{"compound": "amorphous MoO₃ slab with a surface OH density of 4.1 per nm², modeling the native oxide on molybdenum", "system": "HfCl4 adsorbed on a full inhibitor layer of bis(dimethylamino)dimethylsilane (bound by SiMe2(NMe2)2 + H* → SiC4H12N* + C2H7N; 2.0 per nm²), less one molecule per cell,, 1.46 nm² surface unit cell", "method": "transition-state theory on optB88-vdW//r²SCAN+rVV10", "remark": "not checked against measurements; one patch of a glass that a learned potential made; with estimated vibrations", "Arrhenius activation energy Ea,des for desorption of the intact molecule, T = 250 °C [eV]": 1.28, "common logarithm of k_des in s⁻¹ for the molecularly adsorbed species leaving intact at 150 °C": 2.5, "common logarithm of k_des in s⁻¹ for the molecularly adsorbed species leaving intact at 250 °C": 5.5, "common logarithm of k_des in s⁻¹ for the molecularly adsorbed species leaving intact at 350 °C": 7.4}
{"compound": "a-Al₂O₃ with 7.2 F/nm²", "system": "reaction Ru(tmm)(CO)3 → Ru(tmm)(CO)2* + CO (Ru(tmm)(CO)3 = tricarbonyl(trimethylenemethane)ruthenium) at a full inhibitor layer of aniline (bound by aniline → aniline*; 0.9 per nm²), 1.11 nm² surface unit cell", "method": "rev-vdW-DF2//r²SCAN+rVV10", "remark": "not checked against measurements; an unconfirmed saddle; one patch of a glass that a learned potential made; the slab has a lower form", "transition-state energy referenced to the reactants at infinite separation [eV]": 1.24, "reaction barrier from the adsorbed state [eV]": 1.79, "TS energy on the inhibited surface relative to that on the uninhibited surface, each at its best site [eV]": 0.55}
{"compound": "amorphous SiO2 with 4.1 OH per nm²", "system": "reaction [C6H5O3P]H* + MoO2Cl2 → [C6H5O3P]MoO2Cl* + HCl at a full inhibitor layer of phenylphosphonic acid (bound by PhPO3H2 + OH* → PC6H6O3* + H2O; 3.4 per nm²), 1.45 nm² cell", "method": "rev-vdW-DF2//r²SCAN+rVV10", "remark": "not checked against measurements; one patch of a glass that a learned potential made; the slab has a lower form", "transition-state energy referenced to the reactants at infinite separation [eV]": 0.18, "reaction barrier from the adsorbed state [eV]": 1.09, "reaction energy including product desorption, relative to the separated reactants [eV]": -0.20}
{"compound": "a-Si₂N₂O with NH₂, OH and NH surface densities of 1.7, 3.4 and 3.4 nm⁻²", "system": "reaction O-H* + Hf(MeCp)2Me(OMe) → O-Hf(MeCp)2(OMe)* + CH4 (Hf(MeCp)2Me(OMe) = methoxo(methyl)bis(methylcyclopentadienyl)hafnium), 1.18 nm² surface unit cell", "method": "ωB97M-V//r²SCAN+rVV10", "remark": "r2SCAN+rVV10 missed its lab check on barriers; its edge-sharing tetrahedra may be unusually reactive; one patch of a glass that a learned potential made; the slab has a lower form", "reaction barrier from the adsorbed state [eV]": 1.02, "transition-state energy referenced to the reactants at infinite separation [eV]": -0.24}
{"compound": "amorphous HfO₂ with 6.7×10¹⁴ OH/cm²", "system": "HfCl4 adsorbed on a full inhibitor layer of CF3COOH (bound by CF3COOH + OH* → C2O2F3* + H2O; 4.2 per nm²), 1.19 nm² surface unit cell", "method": "HSE06-D3(BJ)//r²SCAN+rVV10", "remark": "not checked against measurements; one patch of a glass that a learned potential made", "molecular ΔE_ads (negative for binding) [eV]": -0.52}
{"compound": "Si₀.₅Ge₀.₅(100)-(2×1):H (1 H per dimer atom)", "system": "reaction Si-H* + Hf(NEtMe)4 → Si-NEtMe* + HfH(NEtMe)3 (Hf(NEtMe)4 = tetrakis(ethylmethylamido)hafnium), 1.22 nm² surface unit cell", "method": "rev-vdW-DF2//r²SCAN+rVV10", "remark": "r2SCAN+rVV10 missed its lab check on barriers; a lower path may exist; crowded by its periodic images; one random arrangement of the alloy", "reaction barrier from the adsorbed state [eV]": 0.88, "transition-state energy referenced to the reactants at infinite separation [eV]": 0.10}
{"compound": "bare (0001) face of ruthenium", "system": "tetrakis(dimethylamido)hafnium adsorbed on a full inhibitor layer of butyltrihydroxysilane (bound by Si(nBu)(OH)3 → SiC4H11O3* + ½ H2; 5.1 per nm²), less one molecule per cell,, 1.57 nm² surface unit cell", "method": "transition-state theory on r²SCAN+rVV10", "remark": "not checked against measurements; the reference layer relaxed to a lower form; with estimated vibrations", "common logarithm of k_des in s⁻¹ for the molecularly adsorbed species leaving intact at 150 °C": 12.9}
{"compound": "bare NiAl(110)", "system": "reaction Hf(NEtMe)4 → Hf(NEtMe)3* + NEtMe* (Hf(NEtMe)4 = tetrakis(ethylmethylamido)hafnium), 0.92 nm² cell, gas at 10 Pa", "method": "transition-state theory on rev-vdW-DF2//r²SCAN+rVV10", "remark": "this method missed its lab check on sticking probabilities; crowded by its periodic images; the product can fall back, so it assumes a further step that takes 1 s", "log10 of the net turnover frequency in s⁻¹ at 150 °C, neglecting competing reactions": -3.8, "log10 of the net turnover frequency in s⁻¹ at 250 °C, neglecting competing reactions": -4.4, "log10 of the net turnover frequency in s⁻¹ at 350 °C, neglecting competing reactions": -6.7, "log10 of the net turnover frequency in s⁻¹ at 450 °C, neglecting competing reactions": -8.3}
{"compound": "Cu₂O(100) with 5.6 bridging OH/nm² (model of native copper oxide)", "system": "reaction O-H* + hexyne → O-(hexyne·H)* (with one of the surface's O pulled off it and onto the C; hexyne = 3-hexyne), 1.43 nm² supercell, gas pressure 10 Pa", "method": "transition-state theory on rev-vdW-DF2//r²SCAN+rVV10", "remark": "this method missed its lab check on sticking probabilities; a lower path may exist", "kB T² d ln k/dT for the reaction from the adsorbed state at 250 °C [eV]": 1.28, "log10 of the rate constant from the adsorbed state in s⁻¹ at 250 °C": -1.0, "log10 of the backward rate constant (s⁻¹) at 250 °C": -5.7, "log10 of the reactive sticking probability at 250 °C": -12.7}
{"compound": "bare (001) face of TiSi₂ in the C54 structure (Strukturbericht notation)", "system": "reaction C5H13O2Si* → C3H7* + C2H6O2Si* at a full inhibitor layer of trimethoxy(propyl)silane (bound by Si(nPr)(OMe)3 → SiC5H13O2* + CH3O*; 1.3 per nm²), 1.57 nm² surface unit cell", "method": "transition-state theory on rev-vdW-DF2//r²SCAN+rVV10", "remark": "r2SCAN+rVV10 missed its lab check on layers' densities and losses; other bonds change too; the product can fall back, so it assumes a further step that takes 1 s; the products may lie far above their lowest places; the slab has a lower form; with estimated vibrations", "log10 of the net turnover frequency in s⁻¹ at 150 °C, neglecting competing reactions": -11.0, "log10 of the net turnover frequency in s⁻¹ at 250 °C, neglecting competing reactions": -9.0}
{"compound": "bare cubic-phase TaN(100) with a distortion", "system": "reaction [C2H3O2]* + MoO2Cl2 → Cl* + [C2H3O2]MoO2Cl* at a full inhibitor layer of acetic acid (bound by AcOH → C2H3O2* + ½ H2; 5.2 per nm²), 1.54 nm² surface unit cell", "method": "r²SCAN+rVV10", "remark": "an unconfirmed saddle; the ideal slab's distortion is peculiar to this cell", "q_Bader of the reacting Ta atom at the transition state [e]": 2.38, "q_Bader of the reacting O atom at the transition state [e]": -1.28, "q_Bader of the reacting Mo atom at the transition state [e]": 2.26, "q_Bader of the reacting Cl atom at the transition state [e]": -0.60}
{"compound": "pristine (100) surface of TiN", "system": "MoCl5 adsorbed on a full inhibitor layer of 2,2,6,6-tetramethyl-3,5-heptanedione (enol) (bound by Hthd → C11H19O2* + ½ H2; 1.7 per nm²), 1.78 nm² surface unit cell", "method": "optB88-vdW//r²SCAN+rVV10", "remark": "not checked against measurements", "molecular ΔE_ads (negative for binding) [eV]": -4.96}
{"compound": "amorphous Si₃N₄ with surface densities of 4.3 NH₂ and 4.3 NH per nm²", "system": "reaction N-H* + MoCl5 → N-MoCl4* + HCl at a full inhibitor layer of phenol (bound by phenol → C6H5O* + H*; 1.7 per nm²), 1.16 nm² supercell, gas pressure 10 Pa", "method": "transition-state theory on r²SCAN+rVV10", "remark": "not checked against measurements; its edge-sharing tetrahedra may be unusually reactive; one patch of a glass that a learned potential made; the slab has a lower form; with estimated vibrations", "log10 of the net turnover frequency in s⁻¹ at 250 °C, neglecting competing reactions": 3.0, "log10 of the net turnover frequency in s⁻¹ at 400 °C, neglecting competing reactions": 2.0, "log10 of the net turnover frequency in s⁻¹ at 550 °C, neglecting competing reactions": 1.3}
{"compound": "Si(100)-(2×1), with one H on each dimer atom", "system": "reaction C4H10O3P* + H2 → BuPO3H2 + H* at a full inhibitor layer of butylphosphonic acid (bound by BuPO3H2 + H* → PC4H10O3* + H2; 5.1 per nm²), 1.18 nm² cell, gas at 10 Pa", "method": "transition-state theory on ωB97M-V//r²SCAN+rVV10", "remark": "r2SCAN+rVV10 missed its lab check on layers' densities and losses; an upper limit; from a constrained structure, not a true saddle; with estimated vibrations", "kB T² d ln k/dT for the reaction from the adsorbed state at 250 °C [eV]": 2.86, "log10 of the rate constant from the adsorbed state in s⁻¹ at 250 °C": -16.6, "log10 of the reactive sticking probability at 250 °C": -28.8}
{"compound": "bare (110) face of tungsten", "system": "reaction Al(iBu)3 → Al(iBu)2* + iBu* (Al(iBu)3 = triisobutylaluminium) at a full inhibitor layer of butanethiol (bound by BuSH → C4H9S* + ½ H2; 6.1 per nm²), less one molecule per cell,, 1.48 nm² supercell, gas pressure 10 Pa", "method": "transition-state theory on rev-vdW-DF2//r²SCAN+rVV10", "remark": "not checked against measurements; from a constrained structure, not a true saddle; the inhibitors move aside, over an unknown barrier; the reference layer relaxed to a lower form; with estimated vibrations", "log10 of the rate constant from the adsorbed state in s⁻¹ at 250 °C": -51.7}
{"compound": "bare (111) face of platinum", "system": "H2O adsorbed on a full inhibitor layer of trimethoxy(propyl)silane (bound by Si(nPr)(OMe)3 → SiC6H15O3* + ½ H2; 1.8 per nm²), 1.67 nm² surface unit cell", "method": "r²SCAN+rVV10", "remark": "this method missed its lab check on layers' densities and losses", "molecular ΔE_ads (negative for binding) [eV]": -0.62}